DFT results

Pd3In(10-10) slab (No. 194), 9.8 Å thin film by PBEsol (remark: doubtful) => electronic DOS in a window of about ±0.2 eV centered on the Fermi energy 0.785 states/eV per atom